Simulation summary

At the DD-RSH-CAM level, barium hydride nitride in #160 shows a calculated E_g of 2.6 eV. At the r2SCAN level, IrKS2 in #160 shows a calculated E_g of 1.5 eV.